DFT results

| Crystal | Symmetry | Theory | Isotropic shear modulus μ (Hill approximation) [GPa] | Hill-averaged Young's modulus [GPa] | Elastic stiffness coefficient c11 [GPa] | Elastic stiffness coefficient c12 [GPa] | Elastic stiffness coefficient c13 [GPa] | Elastic stiffness coefficient c33 [GPa] |
|---|---|---|---|---|---|---|---|---|
| trigonal SrVAsO6 | No. 149 | PET-MAD-S 1.6 (machine-learned potential) | 49.69 | 130.7 | 257.2 | 126.1 | 61.15 | 134.9 |